Within r2SCAN, Cd_Si at the 60° perfect dislocation in Si [No. 227] (Burgers vector 1/2⟨110⟩, line along ⟨110⟩, glide plane (111), core structure: glide set, with a 5/7 ring and its core atoms paired along the line, one defect per 15.4 Å of line) is found to have a distance from Cd to its nearest atom (in the bulk, charge -1) of 2.48 Å, a Löwdin charge of Cd (in the bulk, charge -1) of 1.28 e and a Hirshfeld moment of Cd (in the bulk, charge -1) of 0.14 μB.

Cadmium on the aluminum sublattice at the Al-core 90° Shockley partial dislocation in AlSb [No. 216] (Burgers vector 1/6⟨112⟩, line along ⟨110⟩, glide plane (111), core structure: glide set, with the double-period reconstruction, one defect per 17.5 Å of line) was studied in r2SCAN, where its distance from Cd to its nearest atom (in the bulk, charge -1) equals 2.77 Å and its Löwdin charge of Cd (in the bulk, charge -1) equals 1.20 e.